Q: What does r²SCAN+rVV10 give for Y3BiTe2 in Immm?
A: The elastic constant (C44) is 17.8 GPa, the elastic constant (C55) is 73.4 GPa and the elastic constant (C66) is 17.2 GPa.

Task: estimate the r2SCAN result for orthorhombic YSc2PtAu2In3 in #38.
Answer: electrons per atom (filled shells, Y 4d) 2.2, band centre from the Fermi level (filled shells, Y 4d) -2.55 eV, electrons per atom (filled shells, Sc 3d) 1.8, band centre from the Fermi level (filled shells, Sc 3d) -1.97 eV, electrons per atom (filled shells, Pt 5d) 9.0 and band centre from the Fermi level (filled shells, Pt 5d) -3.55 eV